In(CH3)3 on bare Ir(111), coverage 0.98 per nm², reacted: split into InCH3 (on Ir) and 2 × CH3 (on Ir), 2 In-C bonds opened
functional: vdW-DF2
shortest bond from adsorbate In to surface Ir: 2.73 Å